Simulation summary

According to r2SCAN+U, monoclinic Ba2CoSbO6 (C2/m) has a highest magnetic moment on any atom of 2.99 μB, a μ_0M of 0.00 T and an E(lowest non-FM order) − E(FM) of -23 meV per magnetic atom. At the rev-vdW-DF2 level, Li(AsF5)15(BF4) (P3m1) shows a cell volume per atom of 15 Å³/atom. At the r²SCAN level, a (111)-oriented surface of tetragonal Hf2VSi2 (P4/mbm) shows a surface energy γ of 2.2 J/m². According to r²SCAN, rhombohedral Sc3Al2N2 (R-3m) has a theoretical E_g of 0.0 eV. At the r²SCAN level, a (10-10)-oriented surface of hexagonal ordered GeTe0.5S0.5 (P63mc) shows a surface energy γ of 0.2 J/m². According to r2SCAN+rVV10, cubic RaSnO3 (Pm-3m) has an E_form of -2.5 eV per atom. According to r²SCAN, tetragonal AgTaF6 (P42/mcm) has a separation between the STH level and the top of the valence band of 2.71 eV and an E_ST(h⁺) of 1.30 eV. At the GGA-PBEsol level, a (010)-oriented surface of orthorhombic TiTaB3 (Cmcm) shows a surface energy γ of 4.0 J/m².